compound & case & method & height of its centre of mass above the sheet's mid-plane [Å] & lateral dist. from CoM to defect center [Å] & molecular-axis tilt from the membrane normal [deg] & molecular Bader charge [e] & shortest C(molecule)–H(sheet) distance [Å] & shortest O(molecule)–H(sheet) distance [Å] \\
\hline
one CO$_{2}$ molecule on a free-standing h-BN monolayer with a pore of four hexagons fused like pyrene (16 atoms removed), each of the 10 pore-edge atoms saturated by one H & physisorption well, upper side, with the relaxed defect's faces distinguishable and one taken as upper & r2SCAN+rVV10 & 1.05 & 0.13 & 46 & -0.01 & 2.97 & 2.93 \\